Computed values

2-manganese tetraphosphide, (010)-plane biaxial strain: -1%
functional: PBEsol
lowest optical phonon frequency at Γ (imaginary shown as negative): 160.0 1/cm

Na3Pd (I4/mmm)
functional: HSE06
remark: without LO-TO splitting
highest phonon wavenumber at q = 0 (without LO–TO splitting): 168 1/cm

Sc2PdAg (Fm-3m)
functional: PET-OMAD-S (machine-learned potential)
polycrystalline longitudinal elastic wave velocity vl: 4.617 km s⁻¹
transverse sound velocity vt of the polycrystalline aggregate: 2.243 km s⁻¹
θD^el: 284.9 K

O6 Sb1 Sc1 Sr2 (I4/m), (110)-plane biaxial strain: -0.8%
functional: DD-r2SCANH
theoretical direct gap Eg,dir: 7.003 eV

As1 Nb1 Zr1 (I4/mmm), (001)-plane biaxial strain: +1.6%
functional: optB88-vdW
lowest optical phonon frequency at Γ (imaginary shown as negative): 99.23 1/cm

Ba2Sn3O8 (C2/m), +1.5% biaxial strain in the (001) plane, other dimensions held
functional: HISS
theoretical E_gap: 4.8 eV

TiCu3Al4 (P4/mmm)
functional: SevenNet-l3i5 (machine-learned potential)
remark: doubtful: it relaxed to a cell whose proportions differ from the given one's by over 8%
C44: 31.33 GPa
Poisson's ratio (Voigt–Reuss–Hill average): 0.365
polycrystalline longitudinal elastic wave velocity vl: 5.568 km s⁻¹
transverse sound velocity vt of the polycrystalline aggregate: 2.564 km s⁻¹
θD^el: 354.7 K

Pd1 Pt3 Si2 Y2 (P3m1)
functional: r²SCAN
atomic volume: 18 Å3/atom

K1 O1 Rb5 S1 Te1 (P4mm)
functional: PBEsol
atomic volume: 44 Å3/atom

ordered NiGa0.5Al0.5 (P4/mmm)
functional: r²SCAN
bulk resistivity at room temperature: 8 μΩ cm

Ag2 Ba1 Ca1 Sn2 (Imm2)
functional: LDA
DOS near EF (about ±0.2 eV): 0.367 states/eV per atom

C1 Ge1 Si6 Sn2 (Cm)
functional: HSE06
mixing energy relative to Ge3Si6C and Sn3Si6C in the Cm structure: 53.15 meV per atom

Mg3 Ni1 O4 (Pm-3m), uniaxial strain ∥ [110]: +1.5%
functional: HSE06
magnetic moment: 0.0 μ_B/atom

F2 Te1 Th1 (Pmmn), uniaxial strain ∥ [001]: -1.6%
functional: r²SCAN
lowest optical phonon frequency at Γ (imaginary shown as negative): 65.52 1/cm

Ba1 In1 Sn1 Zn1 (R3m)
functional: PBEsol
θD^el: 173.4 K

Cd5 O1 Se4 (I-4m2)
functional: r2SCAN+D3(BJ)
me*: 0.09 m_0

SrPdF6 (Fm-3m), +3% biaxial strain in the (001) plane
functional: r²SCAN
atomic volume: 21 Å3/atom

B2 Ca1 O6 Ti1 (R-3c)
functional: MACE-MPA-0 (machine-learned potential)
VRH shear modulus G: 49.68 GPa
Young's modulus (Voigt–Reuss–Hill average): 130.5 GPa
C11: 251.6 GPa
C12: 79.28 GPa
C13: 65.19 GPa
C33: 157.1 GPa

Ag1 Ga1 O8 Se2 (C2/m)
functional: r²SCAN
atomic volume: 13 Å3/atom

ordered CaSe0.5Te0.5 (R3m)
functional: r²SCAN
relative energy vs. the R-3m polymorph: 85.52 meV per atom

Ag4 Pd1 Y1 (F-43m), in the unit cell of CaPdAg4
functional: r²SCAN
DOS near EF (about ±0.2 eV): 0.639 states/eV per atom
Drude plasma energy ħω_p averaged over directions: 4.711 eV
⟨ρλ⟩ (orientational average): 12.80 10⁻¹⁶ Ω m²

Ag1 B1 O4 Zn2 (I-42m)
functional: r²SCAN
unit-cell parameter a: 4.756 angstrom
length of lattice vector c: 7.341 angstrom
mass per unit volume: 6.269 g cm⁻³
mean nearest-neighbour (NN) spacing: 1.719 angstrom

Ca2CuSi (Amm2)
functional: OFR2
DOS near EF (about ±0.2 eV): 0.526 states/eV per atom
average Fermi velocity: 3.859 10⁵ m/s

Nb1 S4 Te2 W2 (Cm), at 4.5 gigapascals
functional: rVV10
DOS near EF (about ±0.2 eV): 0.446 states/eV per atom